First-principles data

When the gas-phase abstraction Ti(N(CH3)2)3Cp + OH → Ti(CH3NCH2)(N(CH3)2)2Cp + H2O is calculated with ωB97X-D3(BJ), the Δ_rS(298 K, 1 bar) is 12.3 J/(mol K) and the zero-point energy correction to the reaction enthalpy is -0.1 kJ/mol.

We ran ωB97X-D3(BJ) on Hf(CH3O)4 + OH → Hf(CH3O)3(HCHO) + H2O (abstraction, gas phase) and found that its Δ_rS(298 K, 1 bar) is 42.6 J/(mol K) and its zero-point energy correction to the reaction enthalpy is -5.0 kJ/mol.

We ran ωB97X-D3(BJ) on the gas-phase reaction SiCl3OCH3 + CH3OH → SiCl2(OCH3)2 + HCl and found that its Δ_rS(298 K, 1 bar) is -25.7 J/(mol K) and its zero-point energy correction to the reaction enthalpy is -8.6 kJ/mol.

When the gas-phase oxidative addition of H2O to Ir(CH2CHCH2)(CO)2 to form IrH(CH2CHCH2)(OH)(CO)2 is calculated with ωB97X-D3(BJ), the Δ_rS(298 K, 1 bar) is -156.2 J/(mol K) and the zero-point energy correction to the reaction enthalpy is 7.0 kJ/mol.